According to HISS, HfRuI6 [P-31m] (biaxial ε∥ = +1.5%, (0001) plane) has a calculated smallest direct gap of 3.310 eV.
At the DD-PBE0 level, In2AlGaSe6 [P1] shows a calculated smallest direct gap of 1.892 eV.